Calculated properties

* H-covered GaN(000-1), reaction GaH(g) → GaH* (adsorption of a growth species), H on three top atoms in four, 1.05 nm² cell: r2SCAN+rVV10 (remark: not checked against measurements) adsorption energy (negative if bound) -1.58 eV
* O* on Sc-terminated ScSi(010), axis convention c < a < b, Γ_O = 1.7 nm⁻², preferred site: BEEF-vdW on rescaled rev-vdW-DF2 geometries (remark: the same calculation in rev-vdW-DF2 missed its lab check on pure metals) adsorption energy (O taken from gaseous H2O minus H2, negative if exothermic) -1.42 eV
* clean InN(11-20), reaction AlCH3(g) → AlCH3* (adsorption of a growth species), 1.40 nm² cell: HSE06-D3(BJ)//r2SCAN+rVV10 (remark: not checked against measurements) adsorption energy (negative if bound) -3.52 eV
* BH3 on a distorted clean cubic TaN(100) surface, coverage 0.65 × 10¹⁴ cm⁻², molecular state: r2SCAN+rVV10 in VASP (remark: this method missed its lab check; may be in another magnetic state; the thin slab distorts; the surface is metastable, as it has a lower form) adsorption energy (against half a free B2H6 molecule) -1.75 eV
* surface-bound atomic silicon on copper (100), 1.7 Si/nm², most stable site: RPBE on rescaled rev-vdW-DF2 geometries (remark: the same calculation in rev-vdW-DF2 missed its lab check on pure metals) adsorption energy (Si taken from solid Si, negative if exothermic) 0.12 eV
* single O2 molecule on suspended graphene with a two-atom vacancy surrounded by 4 N dopants substituting the rim carbons: rev-vdW-DF2 on r2SCAN+rVV10 geometries (remark: r2SCAN+rVV10 missed its lab check on the few such cases measured; the molecule can also react with the sheet) adsorption energy (in its physisorption well, negative if bound) -0.144 eV
* one Ar atom on free-standing monolayer 1H-WSe2 with one Se vacancy in the upper face: HSE06-D3(BJ) on r2SCAN+rVV10 geometries (remark: r2SCAN+rVV10 missed its lab check on the few such cases measured) adsorption energy (in its physisorption well on the upper side, negative if bound) -0.128 eV
* one Kr atom on free-standing graphene with a 16-atom hole (four rings, fused as in pyrene) whose 10 rim atoms are replaced by O: rev-vdW-DF2 on r2SCAN+rVV10 geometries (remark: r2SCAN+rVV10 missed its lab check on the few such cases measured) adsorption energy (in its physisorption well, negative if bound) -0.105 eV